Computed values

When monoclinic PbZnIn4V6O24 in C2/m is calculated with r2SCAN+U, the shear modulus is 43 GPa and the Young's modulus is 111 GPa. When NaSr4GdAg6(AsO4)6 in P1 is calculated with DFT-r2SCAN, the shear modulus is 28 GPa and the Young's modulus is 74 GPa. When orthorhombic YIn2(PO4)3 in Imma is calculated with DFT-r2SCAN, the shear modulus is 65 GPa and the Young's modulus is 172 GPa. When orthorhombic Sr3Rh8O16 in Pmm2 is calculated with DFT-r2SCAN, the shear modulus is 46 GPa and the Young's modulus is 121 GPa.